Computed values

C13H13ClO5 in C2 was studied in r2SCAN+rVV10, where its V_zz(Cl) equals 33.1 ×10²¹ V/m², its η_Q(Cl) equals 0.03, its Cl quadrupolar coupling constant C_Q (absolute value) equals 65.3 MHz and its highest Cl NQR frequency equals 32.7 MHz.

Within DFT (r2SCAN), CuGe3Pt4Y2 in P-4m2 is found to have an interband ε_2 at 3 eV of 10 and an interband ε_2 at 5 eV of 7.7.

F3OW in P2_12_12_1 was studied in r2SCAN+U, where its enthalpy of formation equals -2.60 eV atom⁻¹.

GaMnPt2 in P4/mmm was studied in DFT (r2SCAN), where its average Bader volume of Pt equals 18.8 Å³, its average Bader volume of Mn equals 9.9 Å³ and its average Bader volume of Ga equals 11.2 Å³.

In5LaRu in P4/mmm was studied in DFT (r2SCAN), where its bare plasma frequency ω_pl equals 4.22 eV, its root mean square (RMS) electron velocity on the Fermi surface equals 6.53 ×10⁵ m/s, its product of electrical resistivity ρ and carrier mean free path λ equals 18.8 ×10⁻¹⁶ Ω m², its lowest plasma frequency ω_p equals 3.78 eV, its maximum plasma frequency equals 4.42 eV and its best-axis ρλ equals 16.8 ×10⁻¹⁶ Ω m².

Cu2PdSi in I-4m2 was studied in DFT (r2SCAN), where its enthalpy of formation equals -0.21 eV atom⁻¹.

Ga2Si2Zr5 in Cmce was studied in DFT (r2SCAN), where its CIELAB lightness L* equals 76, its a* (CIELAB colour) equals 0.00, its b* equals 2 and its chroma C* equals 2.

Al4Ca2InZn3 in P-4m2 was studied in DFT (r2SCAN), where its spectral reflectance R(λ) at 450 nm equals 60 %, its spectral reflectance R(λ) at 550 nm equals 58 %, its spectral reflectance R(λ) at 633 nm equals 56 % and its spectral reflectance R(λ) at 650 nm equals 55 %.